Calculated properties

When a Ga atom (bonded to 4 O at 1.77 to 1.92 Å) in amorphous In-Ga oxide (In:Ga = 1:2) (defect-free, quenched sample 8) is calculated with r2SCAN with semicore states (remark: such values missed their lab check; a learned potential made the glass), the ⁷¹Ga quadrupolar coupling constant C_Q is 24.3 MHz.
We ran HSE06 on r2SCAN geometries on a Ga atom (bonded to 5 O; 3.63 Å from the defect) at an O vacancy holding two H (charge +2; as one H on metal and a hydroxyl; the missing O was bonded to 3 In and 1 Zn; nearest metals In at 2.1 Å, In at 2.1 Å, Zn at 2.5 Å, In at 2.6 Å and Zn at 3.2 Å) in amorphous multicomponent oxide with In, Ga and Zn cations in a mole ratio of 2:1:3 (remark: such values missed their lab check; a learned potential made the glass; the sign means little, as η is near 1) and found that its ⁷¹Ga quadrupolar coupling constant C_Q is -9.5 MHz.
When a Ga atom (bonded to 4 O; 3.88 Å from the defect) at an O vacancy (charge +2; the missing O was bonded to 2 Ga and 1 Zn; nearest metals Zn at 2.5 Å, Ga at 2.9 Å, Ga at 2.9 Å, Zn at 2.9 Å and Ga at 3.1 Å) in gallium zinc oxide (amorphous, 1 Ga per 1 Zn) is calculated with LAK on r2SCAN geometries (remark: such values missed their lab check; a learned potential made the glass; includes a lasting rearrangement of the glass), the ⁷¹Ga quadrupolar coupling constant C_Q is -6.6 MHz.
When a Ga atom (bonded to 5 O; 3.42 Å from the defect) at an O vacancy (charge +2; the missing O was bonded to 3 In; nearest metals In at 2.1 Å, In at 2.2 Å, In at 2.4 Å, Ga at 3.2 Å and In at 3.3 Å) in amorphous InGaZnO4 is calculated with HSE06 on r2SCAN geometries (remark: such values missed their lab check; a learned potential made the glass), the ⁷¹Ga quadrupolar coupling constant C_Q is -21.6 MHz.
We ran r²SCAN on a Ga atom (bonded to 4 O; 2.90 Å from the defect) at an O vacancy with one H 3.7 Å away (charge -1; as H on metal; the missing O was bonded to 2 Ga and 1 Zn; the metals nearest to the vacant site are Zn at 1.4 Å, In at 1.9 Å, Zn at 2.3 Å, Ga at 3.0 Å and Zn at 3.3 Å) in amorphous multicomponent oxide with In, Ga and Zn cations in a mole ratio of 1:1:2 (remark: such values missed their lab check; a learned potential made the glass; metals trap two of the electrons, and in HSE06 such forms are almost never as stable as charge +1; the sign means little, as η is near 1) and found that its ⁷¹Ga quadrupolar coupling constant C_Q is 11.5 MHz and its asymmetry η_Q of the quadrupole coupling tensor is 0.94.
We ran r²SCAN on a Ga atom (bonded to 4 O; 3.35 Å from the defect) at an O vacancy with one H 2.1 Å away (charge -1; as H on metal; the missing O was bonded to 3 Ga; the metals nearest to the vacant site are Ga at 1.7 Å, In at 1.7 Å, Ga at 2.7 Å, Ga at 3.3 Å and Ga at 3.4 Å) in amorphous In-Ga oxide (In:Ga = 1:1) (remark: such values missed their lab check; a learned potential made the glass; metals trap two of the electrons, and in HSE06 such forms are almost never as stable as charge +1; includes a lasting rearrangement of the glass) and found that its ⁷¹Ga quadrupolar coupling constant C_Q is 22.5 MHz and its asymmetry η_Q of the quadrupole coupling tensor is 0.64.
We ran r²SCAN on a Ga atom (bonded to 4 O; to 5 O without the defect; 3.70 Å from the defect) at an O vacancy holding one H (charge -1; as H on metal; the missing O was bonded to 3 Ga; nearest metals Ga at 1.5 Å, Ga at 2.1 Å, Ga at 2.4 Å, Ga at 3.7 Å and Ga at 3.8 Å) in amorphous multicomponent oxide with In, Ga and Zn cations in a mole ratio of 1:4:1 (remark: such values missed their lab check; a learned potential made the glass; metals trap two of the electrons, and in HSE06 such forms are almost never as stable as charge +1; the sign means little, as η is near 1) and found that its ⁷¹Ga quadrupolar coupling constant C_Q is 18.6 MHz and its asymmetry η_Q of the quadrupole coupling tensor is 0.98.
We ran LAK on r2SCAN geometries on a Ga atom (bonded to 4 O; 3.65 Å from the defect) at interstitial H (charge +1; as a hydroxyl; nearest metals Ga at 2.4 Å, Zn at 2.5 Å, Zn at 2.6 Å, Ga at 2.8 Å and Ga at 3.1 Å) in gallium zinc oxide (amorphous, 2 Ga per 1 Zn) (remark: such values missed their lab check; a learned potential made the glass) and found that its ⁷¹Ga quadrupolar coupling constant C_Q is -16.2 MHz.
When a Ga atom (bonded to 4 O at 1.80 to 1.98 Å) in amorphous multicomponent oxide with In, Ga and Zn cations in a mole ratio of 2:1:2 (defect-free, melt-quenched sample 6) is calculated with LAK on r2SCAN geometries (remark: such values missed their lab check; a learned potential made the glass), the ⁷¹Ga quadrupolar coupling constant C_Q is 28.9 MHz.
When a Ga atom (bonded to 4 O at 1.82 to 1.85 Å) in amorphous multicomponent oxide with In, Ga and Zn cations in a mole ratio of 2:3:1 (defect-free, melt-quenched sample 4) is calculated with r2SCAN with semicore states (remark: such values missed their lab check; a learned potential made the glass), the ⁷¹Ga quadrupolar coupling constant C_Q is -6.2 MHz.
We ran LAK on r2SCAN geometries on a Ga atom (bonded to 5 O; to 4 O without the defect; 2.52 Å from the defect) at interstitial H (charge -1; as a hydroxyl; nearest metals Ga at 2.3 Å, Ga at 2.5 Å, Ga at 2.5 Å, Zn at 3.0 Å and Zn at 3.5 Å) in amorphous Ga-Zn oxide (Ga:Zn = 1:2) (remark: such values missed their lab check; a learned potential made the glass; metals trap two of the electrons, and in HSE06 such forms are almost never as stable as charge +1) and found that its ⁷¹Ga quadrupolar coupling constant C_Q is 20.4 MHz.
We ran r2SCAN with semicore states on a Ga atom (bonded to 5 O at 1.83 to 2.08 Å) in amorphous multicomponent oxide with In, Ga and Zn cations in a mole ratio of 1:2:1 (defect-free, melt-quenched sample 6) (remark: such values missed their lab check; a learned potential made the glass) and found that its ⁷¹Ga quadrupolar coupling constant C_Q is -20.7 MHz.